Simulation summary

compound	space group	system	method	remark	defect formation enthalpy ΔH_f [eV]
Cd4MnS5	Cm, no. 8	neutral V(Cd) center (site 1 of 4), vs. pure elements, 30 atoms/cell	MACE-MPA-0+D3(BJ) (machine-learned potential)	-	2.52
HfZr3O8	Pmm2	neutral O vacancy (site 1 of 6), 24-atom cell, from the pure elements	DFT-PBE	doubtful: it includes the strain energy of another functional's geometry	5.82